Calculated properties

r2SCAN+rVV10 + harmonic transition-state theory on rescaled r2SCAN geometries and vibrations gives P diffusing interstitially in NiSi [Pnma] (in its stable configuration P displaces Si and occupies its site, along [010], where diffusion is fastest, PH3 and H2 partial pressures of 1 bar each, dilute limit assumed, compound formation neglected) (remark: not checked against measurements; the lowest interstitial has a host atom off its site, which may take a high barrier to reach; in the undisturbed crystal it would dissolve less, bind to vacancies much more strongly and perhaps move faster; one saddle of the network is mostly a move of host atoms, with an assumed prefactor; reaching this path from the most stable site may cost more) a log₁₀ of the permeability Φ (atoms m⁻¹ s⁻¹) at 100 °C of -33.9, a log₁₀ of the permeability Φ (atoms m⁻¹ s⁻¹) at 400 °C of -8.8 and a log₁₀ of the permeability Φ (atoms m⁻¹ s⁻¹) at 800 °C of 3.1.
RPBE//r2SCAN+rVV10 predicts that the reaction 1/2 N2(g) → N(surface) on initially bare Rh(111), after adsorbing 8.0 N per nm² (0.75 nm² cell) (remark: r2SCAN+rVV10 missed its lab check; r2SCAN+rVV10's magnetism here may be an artefact) has an avg. reaction energy, zero to current coverage of 0.44 eV and a coverage-averaged reaction energy, 5.4 nm⁻² → this coverage of 1.11 eV.
r2SCAN on HSE06 geometries predicts that the Ca–N complex (Ca_Hf–N_O) in baddeleyite-type HfO2 (charge 0, spin 1/2, on the O site with 3 Hf at a mean 2.08 Å, about C1 symmetry, nucleus: Hf with 7 O at 2.07 to 2.24 Å and 1 N at 2.28 Å, 2.28 Å from the atom with the most spin) (remark: the isotropic part lacks core polarization) has a ¹⁷⁷Hf isotropic hyperfine parameter a_iso of -10.0 MHz and a ¹⁷⁷Hf dipolar HFC A_dip (A∥ = A_iso + 2A_dip) of -0.42 MHz.
TASK gives C substituting for Si near the SiO2/4H-SiC interfaces on the (0001) and (000-1) faces, model 3 (amorphous SiO2 on 4H-SiC(0001) (Si face), interface no. 1, 1.7 Å from the interface into the SiO2, site with 4 O nearest neighbours) (remark: one site in one model; a metastable level in HSE06; the same calculation in HSE06 missed its lab check) a (-1/-2) charge transition level above the VBM of 4H-SiC of 1.24 eV.
ωB97M-V/C-PCM//B3LYP-D4 predicts that the aqueous cleavage of the Si-Br bond of Si(SiH3)3-Br (a cluster model of silicon after a halogen's etch) by acid hydrolysis with H3O⁺ (no further explicit waters, etchant at 1 mol/L, direct path with no adduct) (remark: this method missed its lab check; with so few waters the separated reactants lie too high, so the etchant seems too reactive) has a ΔG of the reactant complex vs. separated reactants (25 °C) of 37.6 kJ mol⁻¹, a transition-state free energy relative to infinitely separated reactants at 25 °C (Si–O bond forms as Si–Br bond breaks, with H transfer) of 187.9 kJ mol⁻¹ and a relative Gibbs energy of the post-reaction complex (25 °C, separated reactants as zero) of 49.0 kJ mol⁻¹.
r2SCAN meta-GGA predicts that an O atom (bonded to 2 In and 2 Zn; to 1 In and 2 Zn without the defect; 3.96 Å from the defect) at an O vacancy (charge +2; the missing O was bonded to 1 In and 3 Zn; nearest metals Zn at 2.0 Å, Zn at 2.1 Å, Zn at 2.5 Å, In at 2.8 Å and In at 2.9 Å) in amorphous In-Zn oxide (In:Zn = 1:2) (remark: such values missed their lab check; a learned potential made the glass; includes a lasting rearrangement of the glass) has a ¹⁷O quadrupole coupling constant (C_Q) of 1.42 MHz and an EFG asymmetry parameter η of 0.69.
r2SCAN meta-GGA predicts that a Ga atom (bonded to 4 O; 2.90 Å from the defect) at an O vacancy (charge +2; the missing O was bonded to 4 In; nearest metals In at 2.5 Å, In at 2.6 Å, In at 2.7 Å, In at 2.8 Å and Ga at 2.9 Å) in In-Ga-O in the amorphous phase (In:Ga at. ratio 3:1) (remark: such values missed their lab check; a learned potential made the glass) has a ⁷¹Ga quadrupolar coupling constant C_Q of 24.0 MHz and an EFG asymmetry parameter η of 0.17.
PBEsol on HSE06 geometries gives Al on Ti's site next to F on O's site in tetragonal SrTiO3 [I4/mcm] (charge +1, spin 1/2, on the O site with 4 Sr and 2 Ti at a mean 2.49 Å, about C1 symmetry, nucleus: O with 2 Ti at 1.94 to 1.99 Å and 3 Sr at 2.62 to 2.83 Å, 2.83 Å from the atom with the most spin) (remark: some of the distortion may be the host's own) a ¹⁷O Fermi contact term of -4.38 MHz, an electron–nuclear dipolar coupling constant T for ¹⁷O (A∥ = A_iso + 2T) of -7.77 MHz, a ¹⁷O quadrupole coupling constant of -0.95 MHz and a spin density integrated over the atom's Voronoi cell of 0.050 electrons.
DD-PBE0 on HSE06 geometries predicts that the Al–O complex (Al_Y–O_i) in C-type Y2O3 (charge +1, spin 1/2, on the Y site with 6 O at a mean 2.28 Å, about C1 symmetry, nucleus: O with 1 O at 1.44 Å and 3 Y at 2.24 to 2.37 Å, 3.42 Å from the atom with the most spin) (remark: this charge is never the stable one) has a ¹⁷O Fermi contact term of -2.28 MHz, an electron–nuclear dipolar coupling constant T for ¹⁷O (A∥ = A_iso + 2T) of -6.43 MHz, a ¹⁷O quadrupole coupling constant of -18.1 MHz and a spin density integrated over the atom's Voronoi cell of 0.026 electrons.
LAK on r2SCAN geometries gives an O atom (bonded to 1 In and 2 Ga; 2.85 Å from the defect) at an O vacancy holding one H (charge -1; as H on metal; the missing O was bonded to 1 In and 2 Ga; nearest metals Ga at 1.4 Å, Ga at 1.6 Å, In at 2.4 Å, Ga at 2.9 Å and Ga at 3.4 Å) in In-Ga-O in the amorphous phase (In:Ga at. ratio 1:5) (remark: such values missed their lab check; a learned potential made the glass; metals trap two of the electrons, and in HSE06 such forms are almost never as stable as charge +1) a ¹⁷O quadrupole coupling constant (C_Q) of 5.49 MHz.
RPBE//r2SCAN+rVV10 gives the reaction Cl* + H* → HCl(g) (recombinative desorption) at two bonded surface atoms (Ga-Cl and As-H) on otherwise clean (110)-oriented GaAs surface (surface supercell of 1.35 nm²) (remark: r2SCAN+rVV10 missed its lab check on barriers) a barrier height of 1.27 eV and a barrier for the back reaction of the adsorbed products of 0.46 eV.
HSE06 on r2SCAN+rVV10 geometries predicts that wurtzite AlN co-doped with Zn (8.33% of cation sites) and Zr (8.33% of cation sites) ((0001) epitaxial film, biaxial strain of -1%, alloy modelled by one Al40Zn4Zr4N48 SQS, spatially uniform P reversal passing through hexagonal BN-like layers) (remark: not checked against measurements) has a polarisation switching barrier of 423.2 meV per formula unit.